First-principles data

Within r²SCAN, cleavage fracture on (210) planes in nickel monoaluminide in Pm3̄m, no. 221 (remark: this method missed its lab check; r2SCAN probably overstates the clean faces' magnetism; leaves out plastic flow and lattice trapping) is found to have a minimum Griffith mode-I fracture toughness over crack-front directions of 0.97 MPa m^0.5 and a highest mode-I Griffith critical stress intensity KG among all crack-front directions of 1.05 MPa m^0.5.